Crystal & Case & Method & Remark & IP [eV] \\
\hline
ZrSe$_{2}$ & two-dimensional crystal & GGA-PBEsol & - & 5.5 \\
Sb$_{2}$SeTe$_{2}$ & two-dimensional crystal, +1% in-plane biaxial strain & WC & doubtful & 4.9 \\
TiPtS$_{2}$Se$_{2}$ & two-dimensional crystal & GGA-PBE & - & 5.3 \\
SnGeS2Se2 & sheet & revPBE & - & 5.8 \\
ordered Hg$_{0.5}$Cd$_{0.5}$Cl$_{2}$ & two-dimensional crystal & GGA-PBE & - & 7.6 \\
ordered PbS$_{0.5}$Se$_{0.5}$ & two-dimensional crystal & r2SCAN meta-GGA & doubtful & 4.6 \\
NiBrI & two-dimensional crystal & GGA-PBEsol & doubtful & 4.9 \\
ordered W$_{0.5}$Mo$_{0.5}$Se$_{2}$ & two-dimensional crystal & HSE03 & - & 5.5 \\
WMoS$_{2}$Se$_{2}$ & two-dimensional crystal, uniaxial Δa/a$_{0}$ = +1.6%, with a the shortest lattice vector & GGA-PBE & - & 5.5 \\
GeBiSbS$_{4}$ & two-dimensional crystal & r2SCAN meta-GGA & doubtful & 6.3 \\
MoSeTe & two-dimensional crystal & rVV10 & doubtful & 4.8 \\
ZrS$_{2}$ & two-dimensional crystal & SCAN & - & 6.8 \\